Ag2HgSnTe2Se2 [P1] | r²SCAN+rVV10 | magnetic moment 0.0 μB/atom
LaNiSbO [P4/nmm, tetragonal] | r2SCAN meta-GGA | magnetic moment 0.0 μB/atom
AgAlGeTe4 [I-4] | r2SCAN meta-GGA | magnetic moment 0.0 μB/atom
thorium selenite (Th(SeO₃)₂) [P2₁/c, monoclinic] | r2SCAN meta-GGA | magnetic moment 0.0 μB/atom
Rb2VO3 [Cmcm] | r²SCAN+rVV10 (remark: the magnetic order is undecided) | magnetic moment 0.2 μB/atom
Ba3TiO5 [I4/mcm] | r2SCAN meta-GGA | magnetic moment 0.0 μB/atom
lanthanum copper oxytelluride (LaCuOTe) [P4/nmm, tetragonal] | r²SCAN+rVV10 | magnetic moment 0.0 μB/atom
La₂Mn₂O₃Se₂ [I4/mmm, tetragonal] | r2SCAN meta-GGA | magnetic moment 0.0 μB/atom
Cu4SiP8 [I41/a] | r2SCAN meta-GGA | magnetic moment 0.0 μB/atom
La₂Pd₄Al₃ [Cmce, orthorhombic] | r²SCAN+rVV10 | magnetic moment 0.0 μB/atom
Cu₄Te₃Se [Pmn2₁, orthorhombic] | r2SCAN meta-GGA | magnetic moment 0.0 μB/atom
WSe7F48 [R-3] | HSE06+D3 | magnetic moment 0.0 μB/atom
Ca₂Bi₂Se₅ [P3̄m1, trigonal] | HSE06+D3 | magnetic moment 0.0 μB/atom
Zr₂Ti₂GaC₃ [P6₃/mmc, hexagonal] | r2SCAN meta-GGA | magnetic moment 0.0 μB/atom
Na₃Au₃Bi₂ [R3̄m, rhombohedral] | r²SCAN+rVV10 | magnetic moment 0.0 μB/atom
AgFe8Ga7Te8O48 [P312] | HSE06 hybrid DFT (remark: the magnetic order is undecided) | magnetic moment 0.2 μB/atom